Calculated properties

| Compound | Space group | System | Functional | Remark | Result |
|---|---|---|---|---|---|
| monoclinic ordered Hf₀.₅Zr₀.₅O₂ | #7 | (Al(Zr) + V(O)) complex, polar orthorhombic phase, Hf and Zr in alternate (001) planes, charge +2, spin 1/2, on the O site with 2 Hf and 2 Zr at a mean 2.19 Å, about C1 symmetry, nucleus: O with 2 Zr at 2.04 to 2.29 Å and 1 Hf at 2.07 Å, 2.61 Å from the atom with the most spin | PBEsol on HSE06 geometries | - | isotropic ¹⁷O hyperfine coupling a -11.6 MHz; axial ¹⁷O hyperfine coupling b (A∥ = a + 2b) -15.0 MHz; quadrupole coupling eQVzz/h of ¹⁷O 1.69 MHz; net spin on the atom (in its Voronoi cell) 0.095 electrons |
| tetragonal Ge₂LaRu₂ | #139 | crystal structure from r2SCAN | HSE06 | - | product ρλ of resistivity and mean free path (constant mean free path, along a) 27.8 ×10⁻¹⁶ Ω m²; product ρλ of resistivity and mean free path (constant mean free path, along c) 10.9 ×10⁻¹⁶ Ω m²; product ρλ of resistivity and mean free path (constant mean free path, from the conductivity's mean over directions) 18.4 ×10⁻¹⁶ Ω m² |
| zinc blende AlN with O on 12.5% of the anion sites and compensating vacancies on 4.17% of the cation sites | - | σ = 0, Al₄₆N₄₂O₆ supercell | r2SCAN | not checked against measurements | lattice constant a 4.363 Å |
| β-Si3N4(0001) with 6.0 F and 6.0 NH per nm² | - | top Si atom (originally bonded to 3 N and 1 F) carrying 1 HCOO (the surface has 1 F fewer), 1.50 nm² cell | r2SCAN+rVV10 | - | Bader charge of the Si atom 3.25 e; total Bader charge of the ligands -0.86 e; outward displacement of the Si atom 0.01 Å; length of the Si atom's shortest bond to the surface 1.70 Å; number of the Si atom's remaining bonds to the surface 3 |
| (3-aminopropyl)triethoxysilane adsorbed on amorphous HfO2 with 6.7 OH per nm² | - | coverage 0.42 per nm², intact | r2SCAN+rVV10 | one small patch, and a learned potential made the glass | deformation energy of the surface 0.36 eV; deformation energy of the adsorbate 0.09 eV; interaction energy of the deformed adsorbate and surface -2.59 eV; nonlocal dispersion term of the adsorption energy -0.79 eV |
| CaF2-type nickel disilicide | - | (Ge(Si) + V(Si)) complex, lowest-energy structure on the migration pathway | PBEsol | not checked against measurements | lowest principal value of the elastic dipole (positive if it expands the crystal) -8.6 eV; middle principal value of the elastic dipole (positive if it expands the crystal) -8.2 eV; highest principal value of the elastic dipole (positive if it expands the crystal) -6.6 eV |
| tetragonal SrTiO3 | I4/mcm | vacancy of Ti, charge -3, spin 1/2, about C1 symmetry, nucleus: Sr with 12 O at 2.60 to 3.05 Å, 3.05 Å from the atom with the most spin, mean of 2 alike | HSE06 | this charge is never the stable one; some of the distortion may be the host's own | quadrupole coupling eQVzz/h of ⁸⁷Sr 19.1 MHz; field-gradient asymmetry η 0.51; net spin on the atom (in its Voronoi cell) 0.000 electrons; net s spin on the atom (in its PAW sphere) -0.001 electrons |
| orthorhombic Al₃LaNi₂ | #63 | r2SCAN-relaxed structure, c < b < a | r2SCAN with spin–orbit coupling + Boltzmann transport with a constant mean free path | the same calculation in r2SCAN missed its lab check; the mean Hall coefficient's sign depends on the scattering that is assumed | ordinary weak-field Hall coefficient at 295 K (negative if electron-like) (field along a) 3.60 ×10⁻¹⁰ m³/C; ordinary weak-field Hall coefficient at 295 K (negative if electron-like) (field along b) 2.29 ×10⁻¹⁰ m³/C; ordinary weak-field Hall coefficient at 295 K (negative if electron-like) (field along c) -6.73 ×10⁻¹⁰ m³/C; ordinary weak-field Hall coefficient at 295 K (negative if electron-like) (averaged over directions) -0.279 ×10⁻¹⁰ m³/C |